Simulation summary

## the aqueous equilibrium [ZrF(OH)3(H2O)2] + HF ⇌ [ZrF2(OH)2(H2O)2] + H2O
LC-ωPBE-D3(BJ)/SMD//B3LYP-D4 with no outer waters results
remark: not checked against measurements, and ωB97M-V/SMD's mean absolute error on binding constants is 8.1 log units
decadic logarithm of Keq at 25 °C: 11.9

## H-covered AlN(0001)-2×2 with N adatoms, reaction AlCH3(g) → AlCH3* (adsorption of a growth species), 1.00 nm² cell
ωB97M-V//r2SCAN+rVV10 results
remark: not checked against measurements; a bond of the slab itself opens
adsorption energy E_ads (negative if bound): -2.33 eV

## 3-atom nickel nucleus on the clean monoclinic HfO2(-111) surface, lowest form found, unreacted with the surface
r2SCAN+rVV10 results
remark: this method missed its lab check; rests on an intact structure that is metastable against reacting with the surface
Eb/n relative to isolated adatoms (positive = attractive): 0.89 eV
adatom detachment energy (one atom, final state an isolated adatom): 1.20 eV

## unsaturated bond on a Ga atom bonded to three N atoms, close to the interface of Al2O3 on Al0.25Ga0.75N(0001), 0.9 Å into the Al0.25Ga0.75N from interface 1, the Ga face, (0001), of Al0.25Ga0.75N against Al2O3, total charge 0, reaction: Ga• + NH3 → Ga-NH2 + H
HSE06 hybrid DFT results
remark: one path at one site in one model; the released atom ends up bonded, not free; not checked against measurements
energy of the transition state relative to the final state: 0.40 eV

## gas-phase abstraction Ir(MeCp)(cod) + H → Ir(cyclo[C(CH2)CHCHCHCH])(cod) + H2, cod: 1,5-cyclooctadiene
PW6B95-D3(BJ)//ωB97X-D3(BJ) results
remark: the same calculation in ωB97M-V missed its lab check on transition metals' reaction enthalpies
enthalpy change of the reaction at 298 K: -55.3 kJ mol⁻¹

## pristine Cu(111), reaction [C6H6N]* + RuCp2 → C5H5* + [C6H6N]Ru(C5H5) (RuCp2 = bis(cyclopentadienyl)ruthenium) at a full inhibitor layer of aniline (bound by aniline → C6H6N* + ½ H2; 5.4 per nm²), less one molecule per cell,, 1.48 nm² cell, gas at 10 Pa
transition-state theory on rev-vdW-DF2//r2SCAN+rVV10 results
remark: not checked against measurements; a higher saddle may lie on the way; a lower path may exist; an inhibitor lifts off the surface, over an unknown barrier; from a constrained structure, not a true saddle; with estimated vibrations
log10[k(250 °C)/s⁻¹] for the adsorbed precursor state reacting: -26.6

## amorphous SiO2 surface with an OH density of 4.1 nm⁻², etch step (*O)2SiF2 + HF(g) + NH3(g) → (*O)SiF3 + *OH + NH3(g) (HF breaking the Si-O back bond, with NH3 as the proton's relay; once the site has reacted with 1 HF), at a site where one Si atom starts bonded to F at 1.57, F at 1.58, O at 1.59, O at 1.61 Å, 1.45 nm² cell
rev-vdW-DF2//r2SCAN+rVV10 results
remark: not checked against measurements; one patch of a glass that a learned potential made; one site of one small amorphous model; the surface is metastable, as it has a lower form
ΔEco-ads of the two molecules prior to reaction (negative means binding): -1.80 eV
ΔE_rxn (separated reactants → separated products): -0.59 eV
E(adsorbed products) − E(separated reactants): -1.17 eV
desorption energy of the product molecule: 0.58 eV

## adlayer of RuCp on Al-terminated RuAl(100), 1.61 nm² cell
optB88-vdW//rev-vdW-DF2 results
remark: not checked against measurements; the program warned about an electronic state
adlayer formation energy per adsorbate at 4.3/nm², with bulk Ru, gaseous CH4 and gaseous H2 as reference states: 5.30 eV

## pyridine adsorbed on Ge(100)-(2×1), with one OH and one H on each dimer, and every OH on the same side of the row, coverage 0.78 per nm², intact
HSE06-D3//r2SCAN+rVV10 results
remark: not checked against measurements
E_ads (negative for stable adsorption): -0.71 eV

## gaseous MoF⁻, quintet, anion of: molybdenum monofluoride
ωB97X-D3(BJ) results
remark: a ground state's spin is unsure
Mo–F interatomic distance: 1.946 angstrom

## first intermediate in the aqueous cleavage of the Hf-O bond of Hf(OH)3-OZr(OH)3 (a cluster model of doped or mixed HfO2) by H2O2 (keeping its O-O bond), 3 further explicit waters, etchant at 1 mol/L, a path on which the metal first binds the new group; at this point: with the bond whole and a new group other than water on the metal
ωB97M-V/SMD//B3LYP-D4 results
Wiberg bond index (WBI) for the Hf-O bond to the departing group: 0.51
IAO charge on the central Hf atom: 1.73 e
charge of the departing O atom in the intrinsic atomic orbital basis: -0.83 e

## TiSi (space group Pnma), H trapped at a vacancy of Si, H next to 3 Ti
r2SCAN meta-GGA results
H vibrational energy ħω (lowest of three modes, frozen host lattice): 88 meV
intermediate ħω of the three localized H modes in a rigid host lattice: 106 meV
highest of the three localised-mode energies of hydrogen (frozen host): 162 meV